Simulation summary

formula  case  theory  remark  result
clean (100) surface of TiN  reaction [C8H17O3P]H* + RuO4 → [C8H17O3P]RuO3(OH)* at a full inhibitor layer of octylphosphonic acid (bound by OctPO3H2 → PC8H18O3* + ½ H2; 5.0 per nm²), 1.78 nm² periodic slab model  r2SCAN+rVV10  its electronic state is in doubt  shorter reacting H-O distance at the transition state 1.03 Å; longer reacting H-O distance at the transition state 1.57 Å; interatomic distance between the reacting ruthenium and oxygen atoms at the transition state 3.13 Å
non-crystalline RuO2 skin on Ru(0001) carrying 3.8 OH groups per nm² (native oxide of ruthenium, modelled)  reaction Hf(NMe2)4 → C8H23HfN4* + H* (by C-H scission; Hf(NMe2)4 = tetrakis(dimethylamido)hafnium) at a full inhibitor layer of bis(dimethylamino)dimethylsilane (bound by SiMe2(NMe2)2 + H* → SiC4H12N* + C2H7N; 1.9 per nm²), 1.57 nm² periodic slab model  r2SCAN+rVV10  one patch of a glass that a learned potential made  interatomic distance between the reacting hydrogen and oxygen atoms at the transition state 1.40 Å; interatomic distance between the reacting carbon and hydrogen atoms at the transition state 1.28 Å; interatomic distance between the reacting carbon and ruthenium atoms at the transition state 3.85 Å
amorphous HfO2 with 6.7 OH/nm²  reaction O-H* + HfCp(OMe)3 → O-Hf(C5H5)(OMe)2* + MeOH (HfCp(OMe)3 = (cyclopentadienyl)trimethoxohafnium) at a full inhibitor layer of aniline (bound by aniline + OH* → C6H6N* + H2O; 4.2 per nm²), 1.19 nm² periodic slab model  r2SCAN+rVV10  a surface atom is drawn up, over an unknown barrier; an unconfirmed saddle; one patch of a glass that a learned potential made  shorter reacting H-O distance at the transition state 1.16 Å; longer reacting H-O distance at the transition state 1.27 Å; shorter reacting Hf-O distance at the transition state 2.10 Å; longer reacting Hf-O distance at the transition state 2.43 Å
amorphous Al2O3 with 7.2 OH per nm²  reaction O-H* + MoO2(acac)2 → O-MoO2(acac)* + Hacac (MoO2(acac)2 = bis(acetylacetonato)dioxomolybdenum) at a full inhibitor layer of bis(dimethylamino)dimethylsilane (bound by SiMe2(NMe2)2 + H* → SiC4H12N* + C2H7N; 1.8 per nm²), 1.11 nm² cell  r2SCAN+rVV10  an unconfirmed saddle; one patch of a glass that a learned potential made; the slab has a lower form  shorter reacting H-O distance at the transition state 0.97 Å; longer reacting H-O distance at the transition state 1.84 Å; transition-state Mo···O separation, minimum of 3 reacting pairs 2.08 Å; maximum reacting Mo-O separation at the transition state among 3 2.70 Å
Cu(111) (clean surface)  reaction [C4H2S]H* + RuO4 → [C4H2S]ORuO2(OH)* at a full inhibitor layer of thiophene (bound by thiophene → C4H3S* + ½ H2; 4.7 per nm²), 1.48 nm² periodic slab model  r2SCAN+rVV10  -  interatomic distance between the reacting hydrogen and oxygen atoms at the transition state 1.79 Å; interatomic distance between the reacting carbon and oxygen atoms at the transition state 1.75 Å; interatomic distance between the reacting carbon and hydrogen atoms at the transition state 1.11 Å